Computed values

compound	case	theory	remark	result
reaction CH4* → CH3* + H* on Ru/Si-terminated CsCl-type RuSi(110) precovered with 8.2 CH3 per nm²	in-plane cell area 0.97 nm²	harmonic transition-state theory on RPBE//rev-vdW-DF2	the barrier may be too high, as the path starts above the reactants' lowest state; the surface itself rearranges; the layer rearranges into a higher form than its reference, and a lower one may exist	log10(sr) at 300 °C, with sr the reactive sticking coefficient without blocking by the layer -26.3
the gas-phase ligand exchange MoO2(acac)2 + SiH2I2 → MoO2(acac)I + SiH2IOC(CH3)(CHC(CH3)(O))	acac: acetylacetonate	ωB97M-V//ωB97X-D3(BJ)	-	κ_Eckart (highest TS, 100 °C) 1; κ_Eckart (highest TS, 200 °C) 1; κ_Eckart (highest TS, 300 °C) 1; κ_Eckart (highest TS, 400 °C) 1
the aqueous cleavage of the Ge-Se bond of GeH2(OH)-SeGeH3 (a cluster model of GeSe) by OH⁻	3 further explicit waters, etchant at 1 mol/L, direct path with no adduct	ωB97M-V/SMD//B3LYP-D4	this method missed its lab check	electronic part (gas phase) of the Gibbs activation barrier at 25 °C -97.0 kJ mol⁻¹; implicit-solvent correction to the activation free energy at 25 °C 73.8 kJ mol⁻¹; zero-point component ΔE_ZPE of the Gibbs activation energy at 25 °C 6.5 kJ mol⁻¹; thermal enthalpy contribution to ΔG‡ at 25 °C -3.7 kJ mol⁻¹; entropic contribution (−TΔS‡) to the Gibbs free energy of activation at 25 °C 61.8 kJ mol⁻¹
bare WC(0001), ending in W	ordered monolayer of the amine C18H39N (R-NH2 → RNH2*, R = octadecyl), coverage 4.55 molecules nm⁻², 1 per surface cell	r2SCAN+rVV10 on rev-vdW-DF2 geometries	this kind of calculation missed its lab check; such changes were mostly too negative	ΔΦ -2.98 eV
SiH2Cl2 adsorbed on hydroxylated monoclinic ZrO2(-111), with 2.3 terminal OH, 2.3 bridging OH and 2.3 H2O per nm²	coverage 0.75 per nm², reacted: split into SiH2 (on O) and 2 × Cl (on Zr), 2 Si-Cl bonds opened	RPBE-D3//r2SCAN+rVV10	not checked against measurements; other products may be lower	reactive adsorption energy E_ads vs. gas-phase adsorbate (more negative = stronger binding) -1.37 eV
reaction dmap* → CH3CHCH2N(CH3)CH3* + O* on Ni/Si-terminated NiSi(010) (axes b < a < c)	dmap: 1-dimethylamino-2-propoxide	harmonic transition-state theory on rev-vdW-DF2	this method missed its lab check on barriers	log10 of the forward rate coefficient in s⁻¹ at 200 °C 0.3; log10 of the forward rate coefficient in s⁻¹ at 300 °C 2.6; log10 of the forward rate coefficient in s⁻¹ at 400 °C 4.3; lg(k_rev/s⁻¹) at 300 °C, site-normalised, unit coverages -8.1
gaseous PbC9H25NOSi2 in the saturated vapor over solid Pb2(hmds)2(OiPr)2	molecular solid, P-1, 1 f.u. per primitive cell	rev-vdW-DF2	this method missed its lab check on differences between like compounds; melting and decomposition are ignored; this method overstates metal-organics' vapor pressures, on average over tenfold; this functional's sublimation energies depend on the pseudopotentials	mole fraction x at the 1 Torr vapor-pressure temperature 0.13
2H-aluminium nitride	nitrogen–yttrium complex (N_i–Y_Al), charge -1, Cs symmetry, local vibrational mode: the 2nd highest of 2, mainly a stretch of Al-N	PBEsol at r2SCAN's lattice	may lie within the host's longitudinal optical band	harmonic vibrational frequency 895 1/cm